Q: What does transition-state theory on rev-vdW-DF2//r²SCAN+rVV10 give for the reaction O-H* + GaCl3 → O-GaCl2* + HCl on amorphous SiO<sub>2</sub> with 4.1 OH per 100 Å² of surface (surface cell area 1.45 nm², p = 10 Pa) (remark: this method missed its lab check on sticking probabilities; one patch of a glass that a learned potential made; the adsorbed and transition states count from slightly different forms of the surface; the reference surface relaxed to a lower form; the slab has a lower form)?
A: The log10 of the net turnover frequency in s⁻¹ at 150 °C, neglecting competing reactions is 3.1, the log10 of the net turnover frequency in s⁻¹ at 250 °C, neglecting competing reactions is 2.7, the log10 of the net turnover frequency in s⁻¹ at 350 °C, neglecting competing reactions is 2.2 and the log10 of the net turnover frequency in s⁻¹ at 450 °C, neglecting competing reactions is 1.8.

Task: estimate the transition-state theory on rev-vdW-DF2//r²SCAN+rVV10 result for the reaction APTES → C9H22NO3Si* + H* (by N-H scission, opening one of the surface's Si-N bonds; APTES = (3-aminopropyl)triethoxysilane) on amorphous Si<sub>3</sub>N<sub>4</sub> surface with 4.3 NH<sub>2</sub> nm⁻² and 4.3 NH nm⁻² (surface cell area 1.16 nm², p = 10 Pa) (remark: this method missed its lab check on sticking probabilities; crowded by its periodic images; its edge-sharing tetrahedra may be unusually reactive; one patch of a glass that a learned potential made; the product can fall back, so it assumes a further step that takes 1 s; the slab has a lower form).
Answer: log10 of the net turnover frequency in s⁻¹ at 150 °C, neglecting competing reactions -4.1, log10 of the net turnover frequency in s⁻¹ at 250 °C, neglecting competing reactions -6.3, log10 of the net turnover frequency in s⁻¹ at 350 °C, neglecting competing reactions -7.8 and log10 of the net turnover frequency in s⁻¹ at 450 °C, neglecting competing reactions -8.9